* amorphous InGaZnO4, Ga atom (bonded to 4 O; 3.58 Å from the defect) at an O vacancy (charge 0; the missing O was bonded to 1 Ga and 3 Zn; nearest metals Zn at 1.7 Å, Zn at 1.8 Å, Ga at 1.8 Å, Zn at 2.6 Å and In at 3.4 Å): r²SCAN (remark: not checked against measurements; a learned potential made the glass; with the core hole its sign may differ) initial-state ΔBE(Ga 1s) vs. the Ga mean in the defect-free film 0.09 eV, initial-state Ga 1s core-level shift (CLS) from the same atom's binding energy in the pristine structure -0.12 eV